Simulation summary

r²SCAN + SOC run on CrNi12Ga3 (P4/mmm) finished: magnetic anisotropy constant = -0.099 MJ/m³, magnetic anisotropy energy = -0.11 meV per magnetic atom
r²SCAN with HSE06 band edges run on Ca2ZrO4 (Pbam), Nb on Zr's site finished: classical barrier to nonradiative capture (hole capture at charge 0) = 1.73 eV
r²SCAN with HSE06 band edges run on Hf7ZrO16 (P-1), Hf-on-Zr antisite (Hf_Zr), at the allowed chemical potentials that minimize its formation energy (remark: further charges may be stable) finished: formation energy with Fermi level at valence band top (charge 0) = -0.01 eV
r²SCAN+rVV10 run on CaH2(001) covered by 4H SiC(0001)A finished: work of separation = 1.88 J/m², shortest distance across = 1.11 Å
a learned potential run on a-Sb23As12Se65 (remark: the network and its density may be an artifact of the potential) finished: mean coordination = 2.474
r²SCAN+rVV10 run on BaCaCuAl (R3m) finished: field gradient Vzz (Ca) = 0.80 ×10²¹ V/m², field gradient's asymmetry (Ca) = 0.00
r²SCAN with HSE06 band edges run on wadeite (K2ZrSi3O9), substitutional Nb impurity at the Zr site (Nb_Zr) finished: zero phonon line (hole capture at charge 0) = 4.49 eV, relaxation energy (hole capture at charge 0) = 1.13 eV, mean phonon energy (hole capture at charge 0) = 102 meV, lower bound on the Huang Rhys factor (hole capture at charge 0) = 11.1, classical barrier to nonradiative capture (hole capture at charge 0) = 2.51 eV, emission peak if radiative (hole capture at charge 0) = 3.37 eV
r2SCAN run on YPt4Cu (F-43m) finished: field gradient Vzz (Pt) = -19.8 ×10²¹ V/m², field gradient's asymmetry (Pt) = 0.00
r²SCAN+rVV10 run on SrHgPaCl6 (P-31c) finished: quadrupole coupling size (Hg) = 9.30 MHz, highest NQR line (Hg) = 4.65 MHz
r2SCAN run on UMo13P9 (P-6m2) finished: lowest plasmon = 22.67 eV, width of hyperbolic range = 0.00 eV
r²SCAN+rVV10 with HSE06 band edges run on ZrOTe (P4/nmm), Nb on Zr's site, in the growth that favours it most finished: formation energy with Fermi level at valence band top (charge +1) = 0.86 eV, formation energy with Fermi level at valence band top (charge 0) = 1.04 eV
r²SCAN+rVV10 run on Cs3AuPo (P63/m) finished: quadrupole coupling size (Au) = 707 MHz, highest NQR line (Au) = 354 MHz
r2SCAN run on TlCuOsO5 (C2/c), Os-189 Mossbauer data finished: quadrupole coupling (Os) = 19.28 mm/s, field gradient Vzz (Os) = 27.1 ×10²¹ V/m², field gradient's asymmetry (Os) = 0.33
r²SCAN + SOC run on CoIrGaAl (F-43m) finished: magnetic anisotropy constant = -9.10 MJ/m³, magnetic anisotropy energy = -2.9 meV per magnetic atom
r²SCAN + SOC run on ScZr2Co3 (P4/mmm) finished: magnetic anisotropy constant = 0.093 MJ/m³, magnetic anisotropy energy = 0.019 meV per magnetic atom, magnetic anisotropy field = 0.89 T
r2SCAN run on Mg7SiN6 (Ibam) finished: hole polaron mass = 2.0 m_e
r2SCAN run on Sr2Pd4AgSn3 (P-4m2) finished: shear modulus = 11.4 GPa, Young's modulus = 32.7 GPa, universal anisotropy index = 1.3
r2SCAN run on CaAuAl (Pnma) finished: quadrupole coupling size (Au) = 312 MHz, highest NQR line (Au) = 158 MHz
r²SCAN+rVV10 run on C18H26F12HgN2P2S2 (P-1) finished: field gradient Vzz (Hg) = -75.9 ×10²¹ V/m², field gradient's asymmetry (Hg) = 0.25
r2SCAN run on KGaP4O12 (C2/m), calculated at 300 K finished: frequency below which heat is carried (50%) = 63 cm-1, frequency below which heat is carried (90%) = 318 cm-1
r²SCAN+rVV10 run on HgAl2Te4 (I-4) finished: field gradient Vzz (Hg) = 2.18 ×10²¹ V/m², field gradient's asymmetry (Hg) = 0.00, quadrupole coupling size (Hg) = 20.4 MHz, highest NQR line (Hg) = 10.2 MHz
r2SCAN run on La6RuIr2 (P21/c) finished: field gradient Vzz (Ir) = -21.6 ×10²¹ V/m², field gradient's asymmetry (Ir) = 0.18
r²SCAN with HSE06 band edges run on Rb2Na3ReO6 (C2/m), Rb-on-Na antisite (Rb_Na), 2a site (0, 0, 0), most favorable growth conditions for the defect finished: formation energy with Fermi level in mid gap = 0.16 eV
r2SCAN run on CrSb2 (chromium diantimonide) (P-1) finished: nearest neighbours (Cr–Sb) = 2.75 Å
r2SCAN run on Y3Ir2Zn9 (Immm), Ir-193 Mossbauer data finished: quadrupole splitting (Ir) = -2.13 mm/s, field gradient Vzz (Ir) = -13.3 ×10²¹ V/m², field gradient's asymmetry (Ir) = 0.48
HSE06 run on NiPdI4 (C2/m) finished: sizes of the largest moments within atomic spheres (Ni) = 1.55 μB, sizes of the largest moments within atomic spheres (I) = 0.10 μB
r²SCAN with HSE06 band edges run on h-BTO, substitutional Gd impurity at the Ba site (Gd_Ba), Wyckoff 4f, x = 1/3, y = 2/3, z = 0.1, chemical potentials most favourable to this defect (remark: further charges may be stable; The perfect crystal gains by a distortion that a defect or a carrier set off in another calculation, so it is probably unstable at 0 K, and these numbers are for the undistorted form) finished: formation energy with Fermi level at valence band top (charge +1) = -2.85 eV
r²SCAN + SOC run on SrCrTeO6 (P-31c) finished: orbital moments (spins along [1 −0.26 −0.98], Cr) = -0.031 μB, orbital moments (spins along [1 0.61 0.15], Cr) = -0.031 μB
r2SCAN run on Fe65B28C7 metallic glass (remark: a learned potential made the glass) finished: Young's modulus = 186.944 GPa
r²SCAN with HSE06 band edges run on spinel zinc indate (Fd-3m), substitutional Mn impurity at the Zn site (Mn_Zn), at the allowed chemical potentials that minimize its formation energy (remark: further charges may be stable; Its formation energy is below zero at every Fermi level, so either the crystal takes up this defect in bulk, or a competing phase that would limit it isn't listed) finished: formation energy with Fermi level in mid gap = -0.24 eV
r2SCAN run on Ba2EuTaO6 (R-3), calculated at 300 K finished: lattice thermal conductivity = 1.5 W/(m K), isotopically pure lattice thermal conductivity = 1.5 W/(m K), lattice thermal conductivity in 100 nm grains = 1.4 W/(m K), lattice thermal diffusivity = 0.66 mm²/s, isochoric heat capacity = 2.27 MJ/(m³ K), heat capacity weighted anharmonic linewidth percent of frequency = 5.1
r²SCAN with HSE06 band edges run on Li5TlO4 (P42/nmc), substitutional Cl impurity at the O site (Cl_O), 8g (0.25, 0.64, 0.02), in the defect's most favourable growth limit (remark: further charges may be stable) finished: formation energy with Fermi level in mid gap = 0.49 eV